Simulation summary

Crystal; Method; Remark; Result; experiment
fcc Ag(110)/β-PbF₂(110) contact; r²SCAN+rVV10 with HSE06 band edges; this method failed a lab check: a barrier's change between two metals on one substrate; "Schottky barrier height for electrons 1.59 eV; Schottky barrier height for holes 3.83 eV"; -
TaN(101̄0) [P6̄2m]/rhombohedral GaF₃(101̄1) contact, coincidence cell 2; r²SCAN+rVV10 with HSE06 band edges; this method failed a lab check: a barrier's change between two metals on one substrate; "Schottky barrier height for electrons 0.434 eV; Schottky barrier height for holes 7.33 eV"; -
Y3Si5 on AlSb(001); r²SCAN with HSE06 band edges; "this method failed a lab check: a barrier's change between two contacts on one III–V crystal; this method failed a lab check: a barrier's change between two nitrides or other such compounds on Si or Ge"; "Schottky barrier height for electrons 0.698 eV; Schottky barrier height for holes 0.873 eV"; -
fcc Al(110)/γ-Li₃PO₄(100) contact; r²SCAN+rVV10 with HSE06 band edges; this method failed a lab check: a barrier's change between two metals on one substrate; "Schottky barrier height for electrons 2.79 eV; Schottky barrier height for holes 5.17 eV"; -
Pnma HfSi(210) on P21/c HfO2(10-1); r²SCAN+rVV10 with HSE06 band edges; this method failed a lab check: a barrier's change between two metals on one substrate; "Schottky barrier height for electrons 1.80 eV; Schottky barrier height for holes 3.86 eV"; -
Ir(001) in contact with wurtzite-type ZnO(112̄0); r²SCAN+rVV10 with HSE06 band edges; -; Schottky barrier height for electrons 0.535 eV; Ir on ZnO: Schottky barrier for electrons = 0.69 eV ((000-1) face, O-polar, ideality factor 1.58, I-V)
W(110) in contact with HfO₂(100) (polar orthorhombic hafnia type); r²SCAN+rVV10 with HSE06 band edges; -; Schottky barrier height for electrons 1.87 eV; -
monoclinic CuAl(001)/zinc-blende BeTe(100) contact; r²SCAN+rVV10 with HSE06 band edges; this method failed a lab check: a barrier's change between two metals on one substrate; "Schottky barrier height for electrons 1.87 eV; Schottky barrier height for holes 0.513 eV"; -
tetragonal Sn(110)/hexagonal AlN(0001)B contact, coincidence cell 3; r²SCAN+rVV10 with HSE06 band edges; this method failed a lab check: a barrier's change between two metals on one substrate; "Schottky barrier height for electrons 2.53 eV; Schottky barrier height for holes 3.11 eV"; -
P63/mmc Ti(0001) on P63mc MgTe(10-10), fit 2; r²SCAN+rVV10 with HSE06 band edges; this method failed a lab check: a barrier's change between two metals on one substrate; "Schottky barrier height for electrons 0.732 eV; Schottky barrier height for holes 2.38 eV"; -
cubic Mo₃Si(110)/cubic ZnS(110) contact; r²SCAN+rVV10 with HSE06 band edges; this method failed a lab check: a barrier's change between two metals on one substrate; "Schottky barrier height for electrons 1.46 eV; Schottky barrier height for holes 1.95 eV"; -
P63/mmc Zr(10-10) on Pna21 MgGeN2(100); r²SCAN+rVV10 with HSE06 band edges; this method failed a lab check: a barrier's change between two metals on one substrate; "Schottky barrier height for electrons 1.58 eV; Schottky barrier height for holes 2.58 eV"; -
Rh(111) in contact with orthorhombic perovskite-type YAlO₃(001); r²SCAN+rVV10 with HSE06 band edges; -; Schottky barrier height for electrons 3.83 eV; -
P63/mmc Tm(0001) on P63mc AlN(0001)A; r²SCAN+rVV10 with HSE06 band edges; "this method failed a lab check: a barrier's change between two metals on one substrate; 4f levels left out"; "Schottky barrier height for electrons 2.86 eV; Schottky barrier height for holes 2.79 eV"; -
fluorite-type NiSi₂(111)/tetragonal SnO₂(100) contact; r²SCAN+rVV10 with HSE06 band edges; this method failed a lab check: a barrier's change between two metals on one substrate; "Schottky barrier height for electrons -0.142 eV; Schottky barrier height for holes 2.99 eV"; -
cubic TiRu(100)/hexagonal AlN(101̄0) contact, coincidence cell 2; r²SCAN+rVV10 with HSE06 band edges; this method failed a lab check: a barrier's change between two metals on one substrate; "Schottky barrier height for electrons 3.15 eV; Schottky barrier height for holes 2.49 eV"; -